Computed values

Ir3Ge7 (Im-3m), (321) surface
functional: r²SCAN
work function: 4.63 eV